zinc-blende germanium carbide (F4̄3m, cubic), uniaxial strain ε = +3.6% along [111] / HSE06+D3(BJ)-ATM / theoretical E_gap: 2.3 eV
alpha-mercurous molybdate, ε = +2.4% along [001], all other strain components zero / LDA / electron effective mass m*: 0.55 m_0